At the r²SCAN level, NaMnSe2 [P3m1] shows a magnetic moment per atom of 1.00 μB per atom.

At the r2SCAN+rVV10 level, YLiSe2 [P63mc, hexagonal] shows a magnetic moment per atom of 0.00 μB per atom.